| Compound | Symmetry | Case | Functional | Remark | Result |
|---|---|---|---|---|---|
| trigonal Mg2HgZn5S8 | P3m1 | neutral zinc vacancy (V(Zn)) (site 3 of 5), 64-atom host supercell | DFT (PBEsol) | doubtful: the moment doesn't fit the electron count, so bands are partly filled on this k-mesh | net spin moment of the cell 1.472 μB; largest spin moment on one atom 0.194 μB |
| RbBeCl3 | Cmc21 | neutral F interstitial, 30-atom cell | DFT (PBEsol) | - | net spin moment of the cell 1 μB; largest spin moment on one atom 0.226 μB |
| monoclinic Cs3KAu2P2 | Pm | neutral phosphorus vacancy (V(P)) (site 1 of 2), 32-atom host supercell | r²SCAN0 | doubtful | net spin moment of the cell 1 μB |
| WMo2Se2Te4 | P-6m2 | Bi substituting for Te (site 2 of 2), 1 in 16 | r²SCAN+rVV10 | doubtful: the moment doesn't fit the electron count, so bands are partly filled on this k-mesh | net spin moment of the cell 0.750 μB; largest spin moment on one atom 0.127 μB |
| In6Ga2TeSe7 | - | Hg substituting for In (site 3 of 6) in a sheet, 1 in 12 | DFT (PBEsol) | - | net spin moment of the cell 0.999 μB; largest spin moment on one atom 0.080 μB |
| orthorhombic Hf2TiGeO8 | Pmmm | niobium-on-titanium substitution (Nb(Ti)), 1/4 substitution | AM05 | doubtful | net spin moment of the cell 0.479 μB; largest spin moment on one atom 0.114 μB |
| monoclinic Mn4SnO8 | C2/m | neutral oxygen vacancy (V(O)) (site 3 of 3), 26-atom host supercell | DFT (PBEsol) | not the ground state | net spin moment of the cell 32 μB; largest spin moment on one atom 3.592 μB |
| tetragonal InGaAl2N4 | I-4 | neutral gallium vacancy (V(Ga)), 32-atom host supercell | DFT (PBEsol) | doubtful: the cell, or its vacuum, may be too small for this result | net spin moment of the cell 0.999 μB; largest spin moment on one atom 0.161 μB |
| orthorhombic NbVO5 | Pnma | zirconium-on-niobium substitution (Zr(Nb)), 1/4 substitution | r²SCAN+rVV10 | doubtful | net spin moment of the cell 0.999 μB |
| stannite Cu2ZnGeS4 | I-42m | Rh substituting for Cu, 1 in 8 | DFT (r2SCAN) | - | net spin moment of the cell 2.002 μB; largest spin moment on one atom 1.178 μB |
| BeZnI4 | C2 | S substituting for I, 1 in 24 | r²SCAN+D3(BJ) | - | net spin moment of the cell 1 μB; largest spin moment on one atom 0.429 μB |
| orthorhombic Ga2AlSb3 | Pmm2 | neutral gallium-on-antimony antisite defect (Ga(Sb)) (site 1 of 4), 24-atom host supercell | DFT-LDA | doubtful | net spin moment of the cell 0.358 μB; largest spin moment on one atom 0.095 μB |
| monoclinic ZrCl2I2 | P2/c | neutral iodine vacancy (V(I)), 30-atom host supercell | r²SCAN+D3(BJ)-ATM | - | net spin moment of the cell 1 μB; largest spin moment on one atom 0.335 μB |
| Cu3N | Pm-3m | Si substituting for N, 11.1% Si | DFT (r2SCAN) | - | net spin moment of the cell 1 μB; largest spin moment on one atom 0.140 μB |
| trigonal Al3PSb2 | P3m1 | neutral aluminum vacancy (V(Al)) (site 3 of 6), 36-atom host supercell | r²SCAN+rVV10 | doubtful | net spin moment of the cell 0.995 μB |
| orthorhombic Al4NP2As | Pmm2 | neutral phosphorus vacancy (V(P)) (site 2 of 2), 32-atom host supercell | SCAN | - | net spin moment of the cell 1 μB; largest spin moment on one atom 0.031 μB |
| tetragonal GaAl3P2As2 | P-4m2 | neutral aluminum-on-arsenic antisite defect (Al(As)), 32-atom host supercell | WC | doubtful: the moment doesn't fit the electron count, so bands are partly filled on this k-mesh | net spin moment of the cell 0.626 μB; largest spin moment on one atom 0.078 μB |
| YScAs2O8 | I-4m2 | neutral As vacancy (site 2 of 2), 36-atom cell | DFT-LDA | - | net spin moment of the cell 1 μB; largest spin moment on one atom 0.307 μB |
| rhombohedral perovskite BiAlO3 | - | iron-on-aluminum substitution (Fe(Al)), 1/8 substitution | PBEsol+U | - | net spin moment of the cell 5 μB; largest spin moment on one atom 4.132 μB |
| tetragonal ordered Cd0.5Zn0.5I2 | P-4m2 | gallium-on-zinc substitution (Ga(Zn)), 1/4 substitution | HSE06+D3(BJ) | doubtful | net spin moment of the cell 0.500 μB; largest spin moment on one atom 0.151 μB |
| orthorhombic Mn3B2O6 | Pnnm | arsenic-on-oxygen substitution (As(O)) (site 2 of 2), 1/24 substitution | vdW-DF2 | not the ground state | net spin moment of the cell 59 μB; largest spin moment on one atom 4.515 μB |
| trigonal KCdBiCl6 | P312 | neutral fluorine interstitial (F(i)), 27-atom host supercell | r²SCAN+D3(BJ) | - | net spin moment of the cell 1 μB; largest spin moment on one atom 0.439 μB |
| trigonal CaMn2As2 | P-3m1 | silicon-on-arsenic substitution (Si(As)), 1/12 substitution | r²SCAN+rVV10 | doubtful | net spin moment of the cell 0.440 μB; largest spin moment on one atom 4.150 μB |
| TaMo2ReSe8 | Pmm2 | neutral Se vacancy (next to 2 Mo and 1 Re), 24-atom cell | hybrid DFT (HSE06) | doubtful | net spin moment of the cell 0.699 μB; largest spin moment on one atom 0.849 μB |
| orthorhombic CaSnO3 | - | bismuth-on-tin substitution (Bi(Sn)), 1/8 substitution | mTASK | - | net spin moment of the cell 1 μB; largest spin moment on one atom 0.207 μB |
| brownmillerite Ca2Al2O5 | - | selenium-on-aluminum substitution (Se(Al)) (4-fold site), 1/8 substitution | r²SCAN+rVV10 | - | net spin moment of the cell 1 μB; largest spin moment on one atom 0.227 μB |
| cotunnite HfO2 | Pnma | Ru substituting for Hf, 1 in 8 | DFT (PBEsol) | - | net spin moment of the cell 2 μB |
| chalcopyrite CuInTe2 | - | manganese-on-indium substitution (Mn(In)), 25% Mn doping | DFT (r2SCAN) | doubtful: the moment doesn't fit the electron count, so bands are partly filled on this k-mesh | net spin moment of the cell 4.108 μB; largest spin moment on one atom 4.389 μB |
| trigonal Cd3Hg3S4Te2 | P3m1 | arsenic-on-tellurium substitution (As(Te)) (site 1 of 2), 1/6 substitution | DFT (r2SCAN) | doubtful | net spin moment of the cell 0.120 μB; largest spin moment on one atom 0.026 μB |
| Ga2Al2P3As | P1 | neutral Ga-on-P antisite (site 6 of 6), 32-atom cell | DFT (r2SCAN) | doubtful: the moment doesn't fit the electron count, so bands are partly filled on this k-mesh | net spin moment of the cell 1.223 μB; largest spin moment on one atom 0.222 μB |
| tetragonal Cs2MoF5 | P4/mmm | neutral fluorine vacancy (V(F)) (5-fold site), 32-atom host supercell | DFT (r2SCAN) | - | net spin moment of the cell 1 μB; largest spin moment on one atom 2.991 μB |
| monoclinic UCu2P2O10 | C2/m | neutral hydrogen interstitial (H(i)), 30-atom host supercell | DFT (r2SCAN) | doubtful | net spin moment of the cell 0.248 μB; largest spin moment on one atom 0.625 μB |